DFT results

| formula | symmetry | functional | E_f [eV/atom] |
|---|---|---|---|
| LaAu2Al2 | I4/mmm | r²SCAN | -0.83 |
| MnTi5Se10 | P-1 | r²SCAN | -1.28 |
| CrPt12Ga3 | P4/mmm, #123 | r²SCAN | -0.42 |
| Cs2Pb2Si2O7 | P-3m1, #164 | r²SCAN | -2.32 |
| ZrSe | P63/mmc, #194 | r²SCAN | -1.45 |
| RaMoF5 | P212121, #19 | r²SCAN+U | -3.40 |
| K3Ho2ScO6 | C2/m, #12 | r²SCAN | -3.04 |
| Heusler UNi2In | - | r²SCAN | -0.17 |
| Na2PuSbTe4 | P2/m, #10 | r²SCAN+rVV10 | -0.94 |
| Y2IrSn | P4/mmm, #123 | r²SCAN | -0.80 |
| Sc3MgO | Cmmm | r²SCAN | -1.31 |
| Cs4Pa3O10 | I4/mmm, #139 | r²SCAN | -3.02 |
| TcPO5 | C2/c, #15 | r²SCAN | -1.95 |
| Tl5Cd2Cl12 | C2/m, #12 | r²SCAN+rVV10 | -1.16 |
| SrCo4Ga8 | I4/mmm | r²SCAN | -0.20 |
| Ca3Ni7Si2 | R-3m, #166 | r²SCAN | -0.38 |
| Y2ZnTe | R-3m, #166 | r²SCAN+rVV10 | -0.91 |
| Ti2RuCu | P4/mmm, #123 | r²SCAN | -0.43 |
| Sc5Co4Pt | P4/mmm, #123 | r²SCAN | -0.51 |
| MgPdGa | P-6m2, #187 | r²SCAN | -0.56 |
| Cs2PtI2Br4 | I4/mmm | r²SCAN+rVV10 | -1.14 |
| Sc2HfAl | P4/mmm | r²SCAN | -0.22 |
| RbK2LiI4 | Cmcm, #63 | r²SCAN+rVV10 | -1.60 |
| Cs3Rb(TeO3)2 | P-3m1, #164 | r²SCAN+rVV10 | -1.67 |
| KIr2GeP | I4mm, #107 | r²SCAN | -0.61 |
| SrPdZn3 | Cmcm | r²SCAN | -0.40 |
| Y2RuAg | P4/mmm, #123 | r²SCAN | -0.40 |
| Ba6AuO2 | C2/c, #15 | r²SCAN+rVV10 | -1.38 |
| Ra2V3HP6O22 | P-1, #2 | r²SCAN+U | -2.68 |
| La3Ni4Al7 | C2/m, #12 | r²SCAN | -0.51 |
| Sr4CaAu2O8 | I4/mmm, #139 | r²SCAN | -2.18 |
| KSbF5 | Cm, #8 | r²SCAN | -2.72 |